Computed values

Bi<sub>2</sub>OS<sub>2</sub> (Cmc2<sub>1</sub>)
functional: evGW0@PBEsol
onset of the high-absorption region (α ≥ 10/μm): 2.627 eV
reflectance at 589 nm: 33.04 %
refractive index at 589 nm: 3.704
k (589 nm): 0.004
refractive index at 193 nm: 1.318
k (193 nm): 2.090

Zn<sub>3</sub>CdS<sub>3</sub>Se (Amm2)
functional: r2SCAN meta-GGA
calculated widest DOS gap near the Fermi level E<sub>F</sub>: 1.609 eV
calculated electronic gap between occupied and empty levels: 1.609 eV

Cr<sub>3</sub>C<sub>2</sub> (chromium carbide) (Cmcm)
functional: DFT (PBEsol)
D(E) averaged from about 0.4 eV below to about 0.4 eV above E<sub>F</sub>: 0.754 states/eV per atom

(110) intermetallic Zr<sub>3</sub>Pd<sub>2</sub>In surface (P4/mmm), slab thickness = 8.9 Å
functional: HSE06 hybrid DFT
D(E) averaged from about 0.2 eV below to about 0.2 eV above E<sub>F</sub>: 0.806 states/eV per atom